| Formula | Space group | System | Theory | Remark | Result |
|---|---|---|---|---|---|
| cleavage, in aqueous solution, of the Si-O bond of the cluster Si(CH₃)₂(OH)-OSiH₃ modelling a low-k organosilicate, by HO₂⁻ with an unbroken O-O bond | - | associative pathway, 3 additional explicit waters, etchant concentration 1 mol/L | ωB97M-V/SMD//B3LYP-D4 | this method missed its lab check | G(reactant complex) − G(separated reactants) at 25 °C -3.1 kJ mol⁻¹; ΔG of TS1 for Si-O bond formation at 25 °C with respect to the separate reactants 39.5 kJ mol⁻¹; free energy ΔG of the reaction intermediate referenced to infinitely separated reactants (adduct, 25 °C) 32.8 kJ mol⁻¹; G(TS2) − G(separated reactants) for the Si–O bond-breaking step at 25 °C 53.4 kJ mol⁻¹; ΔG of the product complex vs. separated reactants (25 °C) 9.4 kJ mol⁻¹ |
| β-Ga2O3 | C2/m | C on O's site next to N on O's site, charge +1, at a 3-fold site of O, C1 symmetry | r2SCAN | - | C–N bond length at the defect 1.300 Å; net spin magnetic moment 0 μ_B |